1. B2 GaNi (Pm-3m): RPBE near-Fermi-level density of states (DOS, window half-width ≈ 0.2 eV) 0.462 states/eV per atom, average electron speed at the Fermi level 6.959 10⁵ m/s
2. Cu3Ag3Sn2 (Pm): SCAN (remark: doubtful) near-Fermi-level density of states (DOS, window half-width ≈ 0.2 eV) 0.358 states/eV per atom